{"compound": "BeCdO2", "space_group": "P-4m2", "method": "PBEsol", "energy per atom referenced to the Pmn21 structure [meV atom⁻¹]": 75.66}